DFT results

Compound; Symmetry; Functional; Near-Fermi-level density of states (DOS, window half-width ≈ 0.4 eV) [states/eV per atom]
Sc4In2O; I4/mmm, No. 139; MS-PBEl; 0.557